Computed values

DFT-PBEsol predicts that the Σ9 (221)[1-10] symmetric tilt grain boundary in fluorite NiSi2 (remark: not checked against measurements) has a grain-boundary energy, γ_GB of 0.774 J/m².
DFT-r2SCAN predicts that the asymmetric tilt boundary between (0 0 1) and (-2 2 1) planes of two fcc Cu grains rotated by 70.5° about [110] (remark: not checked against measurements; a lower structure may exist; sensitive to the k-points) has a grain-boundary energy γ_GB of 0.65 J/m².
RPBE gives the (413) twin boundary in β-Sn (remark: the same calculation in r2SCAN missed its lab check; a lower structure may exist; may depend on the cell's size; sensitive to the k-points) a grain-boundary energy, γ_GB of 0.141 J/m².
DFT-PBEsol predicts that the Σ5 (001) twist grain boundary in fcc Al (remark: the same calculation in r2SCAN missed its lab check) has a grain-boundary energy, γ_GB of 0.409 J/m².
RPBE gives the Σ11 [1-10] (441)_1/(-2-25)_2 asymmetric tilt boundary in an fcc Rh bicrystal (remark: the same calculation in r2SCAN missed its lab check; a lower structure may exist; may depend on the cell's size) a grain-boundary energy, γ_GB of 1.061 J/m².
DFT-PBEsol gives the (101) twin boundary in monoclinic ZrO2 (remark: not checked against measurements; a lower structure may exist) a grain-boundary energy, γ_GB of 0.538 J/m².
DFT-r2SCAN predicts that the asymmetric 52.2° grain boundary (5 -11 3)/(-5 -9 7) (Σ31) in fcc Ir (remark: not checked against measurements) has a grain-boundary energy γ_GB of 1.59 J/m².
RPBE predicts that the Σ11 (110)/(-7 -7 12)[1-10] asymmetric tilt grain boundary in bcc W (remark: the same calculation in r2SCAN missed its lab check) has a grain-boundary energy, γ_GB of 2.481 J/m².
RPBE gives the Σ31 (651)[-111] symmetric tilt grain boundary in bcc Ta (remark: the same calculation in r2SCAN missed its lab check; may depend on the cell's size) a grain-boundary energy, γ_GB of 1.014 J/m².
DFT-r2SCAN gives the Σ9 (114)[1-10] symmetric tilt grain boundary in rock-salt TaC (remark: not checked against measurements) a grain-boundary energy γ_GB of 2.154 J/m² and a V_xs/A of 0.37 Å.
RPBE gives the Σ59 (7-13)[11-2] symmetric tilt grain boundary in CsCl-type IrAl (remark: not checked against measurements) a grain-boundary energy, γ_GB of 1.366 J/m².
DFT-HSE06 gives the Σ17 (410)[001] symmetric tilt grain boundary in rutile SnO2 (remark: not checked against measurements; a lower structure may exist; may depend on the cell's size) a grain-boundary energy, γ_GB of 1.612 J/m².
RPBE predicts that the Σ51 (117)[1-10] symmetric tilt grain boundary in rock-salt HfN (remark: not checked against measurements; may depend on the cell's size) has a grain-boundary energy, γ_GB of 1.560 J/m².
DFT-PBEsol gives the [1-10] symmetric tilt Σ51(551) GB in face-centred cubic Au (remark: the same calculation in r2SCAN missed its lab check; a lower structure may exist) a grain-boundary energy, γ_GB of 0.436 J/m².
DFT-r2SCAN gives the Σ3 (771)/(113)[1-10] asymmetric tilt grain boundary in diamond-cubic C (remark: not checked against measurements; a lower structure may exist; may depend on the cell's size) a grain-boundary energy, γ_GB of 2.228 J/m² and a boundary excess volume V_xs per unit area of 0.16 Å.
DFT-r2SCAN gives the Σ9 (771)/(-5-57)[1-10] asymmetric tilt grain boundary in rock-salt TiN (remark: not checked against measurements; a lower structure may exist) a grain-boundary energy γ_GB of 2.684 J/m² and a V_xs/A of 0.85 Å.